First-principles data

* Zn3CdO4 [Pm]: PBEsol mean Zn–neighbor distance (4 nearest neighbors) 1.987 Å
* Cd4ZnMg3S8 [Pm]: LDA mean Zn–neighbor distance (4 nearest neighbors) 2.344 Å, mean Cd–neighbor distance (4 nearest neighbors) 2.486 Å
* Mg6ZnCdO8 [Cm]: PBEsol mean Zn–neighbor distance (4 nearest neighbors) 1.996 Å, mean Cd–neighbor distance (4 nearest neighbors) 2.161 Å
* CdZnBe2Se3Te [Pmm2]: PBE mean Zn–neighbor distance (4 nearest neighbors) 2.490 Å
* Zn3Mg5Cd2Te10 [Pm]: PBEsol mean Zn–neighbor distance (4 nearest neighbors) 2.662 Å, mean Mg–neighbor distance (4 nearest neighbors) 2.782 Å
* Zn2MgSi3N6 [Cm]: PBE+D3(BJ) mean Zn–neighbor distance (4 nearest neighbors) 1.986 Å, mean Mg–neighbor distance (4 nearest neighbors) 1.987 Å
* Cd3ZnMgO5 [Cm]: PBEsol mean Zn–neighbor distance (4 nearest neighbors) 1.982 Å, mean Cd–neighbor distance (4 nearest neighbors) 2.184 Å
* Hg2ZnS2Se [P1]: PBEsol mean Zn–neighbor distance (4 nearest neighbors) 2.373 Å
* Zn4Be2Hg3Cd3S12 [Cm]: r²SCAN mean Zn–neighbor distance (4 nearest neighbors) 2.392 Å, mean Be–neighbor distance (4 nearest neighbors) 2.189 Å
* Cd2Zn2MgO5 [Cm]: PBEsol mean Zn–neighbor distance (4 nearest neighbors) 1.983 Å, mean Cd–neighbor distance (4 nearest neighbors) 2.192 Å
* CdZn3As8 [C222]: PBEsol mean Zn–neighbor distance (4 nearest neighbors) 2.527 Å
* SnZnO2 [Cm]: PBEsol mean Zn–neighbor distance (4 nearest neighbors) 2.077 Å
* MgZn2O3 [Cm]: PBEsol mean Zn–neighbor distance (4 nearest neighbors) 1.979 Å
* HgZnCd4SSe5 [P1]: r²SCAN mean Zn–neighbor distance (4 nearest neighbors) 2.474 Å
* Cd3Zn2MgO6 [Cm]: PBE mean Zn–neighbor distance (4 nearest neighbors) 2.015 Å, mean Cd–neighbor distance (4 nearest neighbors) 2.208 Å
* Mg3Zn2CdO6 [Pm]: r²SCAN mean Zn–neighbor distance (4 nearest neighbors) 1.986 Å, mean Cd–neighbor distance (4 nearest neighbors) 2.171 Å
* Al3GaZn3Mg3O12 [Cm]: PBE mean Zn–neighbor distance (4 nearest neighbors) 1.976 Å, mean Mg–neighbor distance (4 nearest neighbors) 1.963 Å
* Cd3ZnMg2O6 [Cm]: r²SCAN mean Zn–neighbor distance (4 nearest neighbors) 1.982 Å, mean Cd–neighbor distance (4 nearest neighbors) 2.199 Å
* ZnMg2CdO4 [Pm]: PBEsol mean Zn–neighbor distance (4 nearest neighbors) 2.011 Å, mean Mg–neighbor distance (4 nearest neighbors) 1.979 Å
* CdMg2Zn2Te5 [Pm]: PBEsol mean Zn–neighbor distance (4 nearest neighbors) 2.657 Å, mean Mg–neighbor distance (4 nearest neighbors) 2.780 Å